Crystal  Theory  Remark  Activation barrier from the adsorbed reactant [eV]
CH3C* → CH3* + C* over the Ni/Si-terminated NiSi(010) surface, axes b < a < c  rev-vdW-DF2  this method missed its lab check; the barrier may be too low, as DFT didn't follow the whole path  1.34